{"formula": "copper cadmium iron oxide (Cu3CdFe4O12)", "sg": "Im-3", "xc": "r2SCAN+U", "colour CIELAB (L*)": 58, "colour CIELAB (a*)": 5, "colour CIELAB (b*)": -6, "colour CIELAB (C*)": 8}
{"formula": "Sr-Ga-Al compound Sr2Ga3Al5", "sg": "P-4m2", "xc": "r²SCAN", "colour CIELAB (L*)": 82, "colour CIELAB (a*)": 1, "colour CIELAB (b*)": -4, "colour CIELAB (C*)": 4}
{"formula": "Cu-In-Sn compound Cu2In2Sn", "sg": "C2/c", "xc": "r²SCAN", "colour CIELAB (L*)": 91, "colour CIELAB (a*)": 0.00, "colour CIELAB (b*)": 2, "colour CIELAB (C*)": 2}
{"formula": "scandium hafnium silicide (ScHf2Si2)", "sg": "P4/mbm", "xc": "r²SCAN", "colour CIELAB (L*)": 76, "colour CIELAB (a*)": -1, "colour CIELAB (b*)": 6, "colour CIELAB (C*)": 6}